* β-cristobalite silica [I-42d], -0.8% biaxial strain in the (001) plane: MACE-MPA-0 (machine-learned potential) strain energy E_s 0.279 meV per atom, avg. in-plane stress (+ = tension) -0.355 GPa
* LiMgTeI [R3m]: PBEsol+D3(BJ) E_form -1.09 eV atom⁻¹
* Cu2CdSiS2Se2 [C2]: r2SCAN calculated electronic band gap 1.07 eV
* CoPt [P4/nmm], on the lattice of RuPt: PBEsol magnetization M 1.08 μ_B/atom; vs measured: unstrained CoPt (CuAu type, P4/mmm): saturation moment per atom = 1 μB (0 K, ordered state)